DFT results

[DFT (LDA)] ordered BiTa0.5Nb0.5O4 (P2, monoclinic), superlattice with 1/1 periodicity (remark: doubtful: it includes the strain energy of another functional's geometry): formation energy = -2.5 eV per atom
[DFT (LDA)] TiAu2 (I4/mmm, tetragonal) (remark: doubtful: it includes the strain energy of another functional's geometry): formation energy = -0.5 eV per atom